Calculated properties

compound  symmetry  system  experiment  theory  remark  result
Pt2CuAl  I4/mmm  -  -  LDA  -  density of states within about 0.2 eV of the Fermi energy 0.237 states/eV per atom; average Fermi velocity 9.714 10⁵ m/s
Pd2AgZn  P4/mmm  -  -  r2SCAN  -  lattice parameter along the a axis 2.949 angstrom; unit-cell parameter c 6.890 angstrom; ρ_calc 10.70 g/cm^3; mean NN distance 2.649 angstrom
RbKTl2Br4  P2/m  -  -  HSE06  -  ρ_calc 4.509 g/cm^3; mean NN distance 3.385 angstrom; lattice parameter along the a axis 8.327 angstrom; b-axis lattice constant 4.806 angstrom; unit-cell parameter c 8.326 angstrom; conventional unit cell angle β 109.5 deg
TiC  P-6m2  -  -  r2SCAN  without LO-TO splitting  top zone-centre optical mode 423 1/cm
LaAgCdSb2  P3m1  external pressure of 2 GPa  -  PBEsol  -  average volume per atom 26.6 Å^3/atom
Ag2CdGeS2Se2  Fmm2  -  -  HSE06  -  calculated energy gap 1.18 eV
bcc Ta  -  under biaxial strain of -1.5% in the (111) plane, other dimensions fixed  -  PBEsol  -  basal-plane ρλ 4.013 10⁻¹⁶ Ω m²; (ρλ)_c 3.958 10⁻¹⁶ Ω m²; strain-induced change in total energy 11.29 meV per atom; direction-averaged in-plane stress σip (positive for tension) -7.223 GPa
full-Heusler MnCo2Si  -  -  ordered moment 3.57 μB (Heusler, for Mn)  LDA  -  density of states within about 0.2 eV of the Fermi energy 0.352 states/eV per atom; average Fermi velocity 4.524 10⁵ m/s; spin polarization around the Fermi energy 73.72 %; largest atomic spin magnetic moment 2.815 Bohr magnetons
NaAg3Br3I  Cm  -  -  PBEsol  -  average volume per atom 31.2 Å^3/atom
P  P2/m  +1% [010] uniaxial strain  unstrained P (A17, Cmce): band gap 0.3 eV  HSE06+D3(BJ)  -  calculated energy gap 0.00 eV
Pt9Al2Ga  P-3m1  -  -  AM05  -  density of states within about 0.4 eV of the Fermi energy 0.578 states/eV per atom; formation energy referenced to the Pm-3m phases of Pt3Al and Pt3Ga 0.463 meV per atom
CsCl-type PdLi  Pm-3m  -  -  r2SCAN  -  intrinsic resistivity at 300 K 2.7 μΩ cm
SiCl3  R-3  external pressure of 4 GPa  -  optPBE-vdW  -  frequency of the lowest Γ-point optical mode (negative values denote imaginary frequencies) 54.93 1/cm
MgCu5  P-62m  -  -  r²SCAN+D3(BJ)  -  heat of formation -0.01 eV/atom
Pb3CdSe3Te  R3m  -  -  optB88-vdW  -  average volume per atom 30.2 Å^3/atom
Cu2GeO2  C2/c  -  -  PBEsol  doubtful  direction-averaged hole mass mh (harmonic mean) 1.319 m_0
BiPO4  Cmcm  external pressure of 6 GPa  -  HSE06  -  calculated direct band gap 5.565 eV
Mg2SSe  P-4m2  +1.5% biaxial strain in the (100) plane  -  r2SCAN  -  frequency of the lowest Γ-point optical mode (negative values denote imaginary frequencies) 108.1 1/cm; lattice thermal conductivity at 300 K, averaged over x, y and z 20.49 W m-1 K-1; κph(300 K) perpendicular to the c axis 21.99 W m-1 K-1; lattice contribution to the c-axis thermal conductivity at 300 K 17.48 W m-1 K-1; Tr(κL)/3 at 300 K with zero isotopic mass variance 21.95 W m-1 K-1
MnZn12  Im-3  -  -  r2SCAN  doubtful  B0 80 GPa
Ca2La2CuAgP4  Cm  -  -  PBEsol  -  average volume per atom 23.6 Å^3/atom
TiWNiAl  F-43m  -  -  optB88-vdW  -  B0 169 GPa
Hf2TiSiO8  I-4m2  external pressure of 9 GPa  -  r2SCAN  without LO-TO splitting  top zone-centre optical mode 1019 1/cm
RbMgSbCl6  P312  -  -  HSE06  -  heat of formation -1.55 eV/atom
SrTa2S5O  Cm  -1% [001] uniaxial strain  -  r2SCAN  -  average volume per atom 22.3 Å^3/atom